When a Be–Be defect pair (BeB–BeB) in BN in F-43m is calculated with r2SCAN, the (-1/-2) double acceptor level above the valence band is 1.02 eV.